Calculated properties

At the DFT (PBEsol) level, Be3ZnSe4 (beryllium zinc selenide) [P-43m] shows an εs of 8.
According to DFT (PBEsol), CuAlS2 (copper aluminum sulfide) [R-3m] has an εs of 10. As measured, CuAlS2 (I-42d) has a static permittivity of 7.